Simulation summary

Calculations on a Ga atom (bonded to 4 O; 3.83 Å from the defect) at an O vacancy holding one H (charge -1; as H on metal; the missing O was bonded to 1 In and 2 Ga; nearest metals Ga at 1.5 Å, In at 1.6 Å, Ga at 2.3 Å, Ga at 3.3 Å and In at 3.4 Å) in amorphous In-Ga-O with In:Ga = 1:2 with LAK on r2SCAN geometries (remark: such values missed their lab check; a learned potential made the glass; metals trap two of the electrons, and in HSE06 such forms are almost never as stable as charge +1) yield a NQCC C_Q for Ga-71 of 10.4 MHz. With LAK on r2SCAN geometries, we obtain for a Ga atom (bonded to 5 O; 3.71 Å from the defect) at an O vacancy (charge +2; the missing O was bonded to 1 In and 2 Ga; nearest metals Ga at 2.5 Å, In at 2.7 Å, In at 3.4 Å, Ga at 3.6 Å and Ga at 3.7 Å) in amorphous In-Ga-O with In:Ga = 1:5 (remark: such values missed their lab check; a learned potential made the glass; includes a lasting rearrangement of the glass; the sign means little, as η is near 1) a NQCC C_Q for Ga-71 of 15.3 MHz. Calculations on a Ga atom (bonded to 4 O; 3.32 Å from the defect) at an O vacancy (charge 0; the missing O was bonded to 1 In, 1 Ga and 1 Zn; nearest metals Ga at 1.5 Å, In at 1.6 Å, Zn at 2.2 Å, Ga at 3.3 Å and Ga at 3.6 Å) in a-InGaZnO (In:Ga:Zn = 1:4:1) with r2SCAN meta-GGA (remark: such values missed their lab check; a learned potential made the glass) yield a NQCC C_Q for Ga-71 of 19.3 MHz and an electric-field-gradient (EFG) asymmetry η of 0.05. With r2SCAN meta-GGA, we obtain for a Ga atom (bonded to 4 O at 1.82 to 1.96 Å) in amorphous Ga-Zn-O with Ga:Zn = 2:1 (non-defective cell, melt-quench realization 3) (remark: such values missed their lab check; a learned potential made the glass) a NQCC C_Q for Ga-71 of 18.1 MHz and an electric-field-gradient (EFG) asymmetry η of 0.81. With LAK on r2SCAN geometries, we obtain for a Ga atom (bonded to 4 O; 1.74 Å from the defect) at an O vacancy holding two H (charge 0; as two H on metals; the missing O was bonded to 3 Ga; nearest metals Ga at 1.7 Å, Ga at 1.9 Å, Ga at 2.0 Å, Ga at 3.2 Å and Zn at 3.2 Å) in amorphous Ga-Zn oxide (Ga:Zn = 5:1) (remark: such values missed their lab check; a learned potential made the glass; includes a lasting rearrangement of the glass) a NQCC C_Q for Ga-71 of 15.7 MHz. Calculations on a Ga atom (with a share of the trapped electrons; neighbours O at 1.86 and 1.94 Å; H at 1.59 Å; nearest metal Zn at 2.39 Å; 1.39 Å from the defect) at an O vacancy with one H 2.4 Å away (charge -1; as H on metal; the missing O was bonded to 1 Ga and 2 Zn; the metals nearest to the vacant site are Ga at 1.4 Å, Zn at 1.6 Å, Zn at 1.7 Å, Ga at 3.3 Å and Ga at 3.4 Å) in amorphous Ga-Zn-O with Ga:Zn = 1:1 with LAK on r2SCAN geometries (remark: such values missed their lab check; a learned potential made the glass; metals trap two of the electrons) yield a NQCC C_Q for Ga-71 of 21.0 MHz and an electric-field-gradient (EFG) asymmetry η of 0.72. Calculations on a Ga atom (bonded to 5 O; 3.73 Å from the defect) at interstitial H (charge -1; as H on metal; nearest metals In at 1.7 Å, Ga at 1.8 Å, Ga at 2.5 Å, Zn at 3.1 Å and Ga at 3.4 Å) in a-InGaZnO (In:Ga:Zn = 1:2:1) with r2SCAN meta-GGA (remark: such values missed their lab check; a learned potential made the glass; usually not the lowest form at this charge; includes a lasting rearrangement of the glass) yield a NQCC C_Q for Ga-71 of 10.2 MHz and an electric-field-gradient (EFG) asymmetry η of 0.03. Calculations on a Ga atom (bonded to 4 O; 3.70 Å from the defect) at an O vacancy holding one H (charge -1; as H on metal; the missing O was bonded to 1 Ga and 3 Zn; nearest metals Zn at 1.6 Å, Zn at 1.8 Å, Ga at 1.9 Å, Zn at 2.0 Å and In at 3.4 Å) in amorphous InGaZnO4 with r2SCAN meta-GGA (remark: such values missed their lab check; a learned potential made the glass; metals trap two of the electrons, and in HSE06 such forms are almost never as stable as charge +1) yield a NQCC C_Q for Ga-71 of 9.6 MHz and an electric-field-gradient (EFG) asymmetry η of 0.60. With LAK on r2SCAN geometries, we obtain for a Ga atom (bonded to 4 O; 3.29 Å from the defect) (the higher in coupling of 2 such) at interstitial H (charge -1; as H on metal; nearest metals Ga at 1.6 Å, Ga at 1.8 Å, Ga at 3.3 Å, Ga at 3.3 Å and Ga at 3.4 Å) in amorphous Ga2O3 (remark: such values missed their lab check; a learned potential made the glass; usually not the lowest form at this charge; the sign means little, as η is near 1) a NQCC C_Q for Ga-71 of 26.9 MHz.